DFT results

WC gives Zr substituting for Ti in Ti2CN (R-3m) (7.14% Zr) a near-Fermi-level density of states (DOS, window half-width ≈ 0.4 eV) of 0.320 states/eV per atom.
PBEsol+D3 predicts that Ga(In) (q = 0) (site 1 of 2) in In2AlGaO6 (R3) (40-atom cell, chemical potentials of the pure elements) (remark: doubtful: it includes the strain energy of another functional's geometry) has a ΔEf of -0.56 eV.